As measured, unstrained Ga2O3 (α (corundum), R-3c) has a smallest direct gap of 5.3 eV.
Task: estimate the r²SCAN result for corundum-type Ga$_2$O$_3$ (-2% uniaxial strain along [0001]).
Answer: calculated direct band gap 3.736 eV